Computed values

AMSET without the carriers' screening of phonons (r2SCAN's bands fitted to HSE06's, with spin-orbit coupling) run on AuScS2 (R-3m), temperature: 600, bands: hse06, carriers: holes, doping: 19 finished: AMSET hole drift mobility at T = 600 K = 32 cm²/Vs, μh (AMSET, 600 K, second-best axis) = 28 cm²/Vs, relative contribution of polar optical phonons to hole scattering in the pure crystal at 600 K = 98 %, polar optical phonon scattering rate of holes in the pure crystal at 600 K = 107.0 per ps, hole mobility at p = 10¹⁹ cm⁻³ and 600 K (AMSET) = 26 cm²/Vs, p-type conductivity at p = 10¹⁹ cm⁻³ and 600 K (AMSET) = 42 S/cm
Boltzmann equation in PET-MAD, on a structure that the potential relaxed and DFT didn't run on ZnSnP2 (I-42d), temperature: 300, grain: 20 finished: average lattice thermal conductivity at room temperature for a grain size of 20 nm (BTE, machine-learning potential) = 4.10 W/(m K)
Boltzmann equation in the hybrid HSE06, with B's mass set to 30 run on LaWB4 (Pbam), temperature: 300, mass of: B, mass: 30.0 finished: coherence fraction κC/κL at room temperature (HSE06 phonon BTE, one element's mass changed) = 1.10 %, Γ_4ph/Γ_total of heat-carrying modes (300 K, BTE, HSE06, modified mass for one element) = 1.3 %, Λ50% of κL accumulation (300 K, BTE, HSE06, one element's mass changed) = 127.7 nm, a-axis phonon thermal conductivity κph at room temperature from HSE06 Boltzmann transport with one element's mass artificially changed = 17.49 W/(m K), κL along b at room temperature (BTE, HSE06, one element's mass modified) = 14.62 W/(m K), lattice thermal conductivity along the c axis at room temperature (BTE, HSE06) with the atomic mass of one element altered = 26.99 W/(m K)
r2SCAN+rVV10 run on Sc3BO6 (Cmc2_1) finished: bulk modulus K = 184 GPa
DFT (r2SCAN) run on Ca4MgS5 (Immm) finished: ΔHf = -2.3 eV/atom
DFT (r2SCAN) run on BeAl4Te7 (C2), (100) face finished: surface energy per unit area = 0.4 J/m2
r2SCAN+U run on Na6Cu3Ti2GeO12 (P-1) finished: modulus of elasticity in shear = 64 GPa, modulus of elasticity = 161 GPa
DFT (r2SCAN) run on Cu4NbPSe3 (R3m) finished: ΔHf = -0.4 eV/atom
r2SCAN+U run on Pb2NiO4 (P4_122) finished: computed min. direct gap = 1.10 eV
r2SCAN, from the optical spectrum run on Sr2Te5Cl2 (Cmcm), wavelength: 633, thickness: 10 finished: free-carrier plasma energy = 6.77 eV
r2SCAN+rVV10, for the best-conducting or the mean polarisation run on Cu2Se3 (Fdd2) (remark: above a zero of ε1 at 1.38 eV that is too damped to count) finished: energy of the lowest-lying plasmon mode for the most conducting or the mean polarization = 18.60 eV
r2SCAN+DMFT at 600 K with a fixed double counting, paramagnetic, with an assumed rate for phonons run on RbFe3Te3 (P2_1/m), double counting: fixed, bands: r2scan, kelvin: 600 finished: dc resistivity ρ at T = 600 K (DMFT) = 514 μΩ cm, DMFT thermopower in the paramagnetic state at 600 K = -6 μV K⁻¹
DFT (r2SCAN) run on Sm2BiTe (R-3m) finished: average volume per atom = 32 A^3/atom
Boltzmann equation in r2SCAN+U run on Ra2FeWO6 (I4/mmm), temperature: 300 (remark: without scattering by spins) finished: average lattice thermal conductivity at room temperature (r2SCAN+U) = 5.10 W/(m K), lowest directional κL at room temperature (r2SCAN+U, phonon BTE) = 4.62 W/(m K), ratio of κph along the most conductive direction to that along the least conductive (300 K, Boltzmann equation, r²SCAN+U) = 1.29
DFT (r2SCAN) run on Fe5AlSi4 (P4/mmm), (110) face, ISPIN = 1 finished: surface energy per unit area = 2.3 J/m2
r2SCAN+U run on Pd2TiO6 (P4_2/mnm) finished: volumetric mass density = 6.22 g/cc, energy relative to competing phases = 26 meV/atom
DFT (r2SCAN) run on zircon-type YAsO4, (100) face finished: surface energy per unit area = 0.7 J/m2
DFT (r2SCAN) run on BeSiO3 (R-3c) finished: average volume per atom = 7 A^3/atom
DFT (r2SCAN) run on Cs4Hg3Cd3Te6S2 (C2) finished: volumetric mass density = 5.64 g/cc, energy relative to competing phases = 24 meV/atom, energy of cohesion = 2.28 eV/atom
Boltzmann equation in PET-MAD, on a structure that the potential relaxed and DFT didn't run on NaScS2 (Fd-3m), temperature: 300 finished: MLIP-BTE ⟨κ_lat⟩ at room temperature = 5.31 W/(m K), maximum directional lattice thermal conductivity κ_lat at room temperature (BTE with MLIP force constants) = 5.31 W/(m K), lattice thermal conductivity along the least conductive direction at room temperature (BTE, machine-learned potential) = 5.31 W/(m K), max-to-min anisotropy ratio of the phonon thermal conductivity at room temperature from BTE calculations with a machine-learned force field = 1.00, κL,avg (300 K, isotopically pure, BTE, MLIP) = 5.33 W/(m K), avg. phonon linewidth/frequency (300 K, BTE, ML potential) = 1.17 %
r2SCAN+U run on Bi2FeScO6 (Pc) finished: computed electronic band gap = 2.8 eV
hybrid DFT (HSE06) run on wurtzite AlSb (P63mc) finished: computed min. direct gap = 1.59 eV, volumetric mass density = 4.21 g/cc, energy relative to competing phases = 7 meV/atom [lab value: AlSb (F-43m): smallest direct gap 2.22 eV (300 K); AlSb (cubic, F-43m): density 4.26 g/cm³ (298 K)]
DFT (r2SCAN) run on BaOs2Si2 (Fddd), (110) face finished: surface energy per unit area = 1.5 J/m2
DFT (r2SCAN) run on LiGeTe2 (P-1) finished: average volume per atom = 29 A^3/atom